Computed values

At the TASK level, O-vacancy defect near the interface of an amorphous Al2O3 film on amorphous SiO2 (z = 1.7 Å into a-SiO2 (z = 0 at interface 1), bonding neighbors: 2 Si) (remark: one site in one model; shallow levels aren't counted) shows a stable charge state at the a-Al2O3 VBM of 2 e and a stable charge state with the Fermi level at the conduction band minimum of a-Al2O3 of 0.00 e.